Task: estimate the PBE result for YInAl<sub>2</sub>O<sub>6</sub> [Imm2] (remark: doubtful).
Answer: hole conductivity effective mass (directional harmonic mean) 1.579 m0

Q: What does rVV10 give for cadmium(II) chloride (CdCl<sub>2</sub>) [R-3m] (remark: doubtful)?
A: The hole conductivity effective mass (directional harmonic mean) is 1.351 m0.

Q: What does PBE give for ordered LuTa<sub>0.5</sub>Nb<sub>0.5</sub>O<sub>4</sub> [P2]?
A: The hole conductivity effective mass (directional harmonic mean) is 1.918 m0 and the formation energy referenced to the P2/c phases of LuTaO<sub>4</sub> and LuNbO<sub>4</sub> is 3.245 meV per atom.

Task: estimate the PBEsol result for NaLiPtH<sub>4</sub> [I-4m2] (remark: doubtful).
Answer: hole conductivity effective mass (directional harmonic mean) 1.665 m0

Q: What does PBE give for InGaAlAs<sub>3</sub> [Imm2]?
A: The hole conductivity effective mass (directional harmonic mean) is 0.095 m0.

Q: What does PBE+D3(BJ) give for a sheet of β-PbO [Pbcm] (2 layers) (remark: doubtful)?
A: The hole conductivity effective mass (directional harmonic mean) is 2.010 m0.

Task: estimate the PBE+D3(BJ) result for skippenite (Bi<sub>2</sub>Se<sub>2</sub>Te).
Answer: hole conductivity effective mass (directional harmonic mean) 0.143 m0

Q: What does PBE give for cobalt sesquioxide (Co<sub>2</sub>O<sub>3</sub>) [R-3c] (remark: doubtful)?
A: The hole conductivity effective mass (directional harmonic mean) is 3.926 m0.

Q: What does PBE give for Li6CdCl8 [Fm-3m] (remark: doubtful)?
A: The hole conductivity effective mass (directional harmonic mean) is 1.516 m0.

Task: estimate the PBEsol result for Sc2YInO6 [R3] (remark: doubtful).
Answer: hole conductivity effective mass (directional harmonic mean) 2.678 m0

Q: What does LDA give for zirconium(IV) chloride (ZrCl<sub>4</sub>) [P2/c] (remark: doubtful)?
A: The hole conductivity effective mass (directional harmonic mean) is 1.429 m0.

Task: estimate the r²SCAN result for MoSeTe [P6<sub>3</sub>mc].
Answer: hole conductivity effective mass (directional harmonic mean) 0.989 m0